Simulation summary

With transition-state theory on optB88-vdW//r2SCAN+rVV10, we obtain for the reaction Ta(NMe2)5 → Ta(NMe2)4* + NMe2* (Ta(NMe2)5 = pentakis(dimethylamido)tantalum) at a full inhibitor layer of aniline (bound by aniline → C6H6N* + ½ H2; 2.0 per nm²) on bare W(110) (1.48 nm² cell, gas at 10 Pa) (remark: not checked against measurements; with estimated vibrations) a log10[k(250 °C)/s⁻¹] for the adsorbed precursor state reacting of -6.4.
With transition-state theory on HSE06-D3(BJ)//r2SCAN+rVV10, we obtain for the reaction [C6H5N]H* + MoO2Cl2 → [C6H5N]MoO2Cl* + HCl at a full inhibitor layer of aniline (bound by aniline + OH* → C6H6N* + H2O; 4.5 per nm²), less one molecule per cell, on amorphous Al2O3 with 7.2 OH per nm² (1.11 nm² cell, gas at 10 Pa) (remark: not checked against measurements; one patch of a glass that a learned potential made; the slab has a lower form; with estimated vibrations) a log10[k(400 °C)/s⁻¹] for the adsorbed precursor state reacting of 8.5.